Computed values

Calculations on Nb4As3P (space group C2) (+1.6% biaxial strain in the (010) plane, other dimensions held) with DFT-PBEsol yield a calculated E_gap of 0.0 eV.
With GW (G0W0 from PBEsol), we obtain for InGaAlP3 (space group P3m1) (-2% biaxial strain in the (0001) plane) a calculated E_gap of 1.7 eV.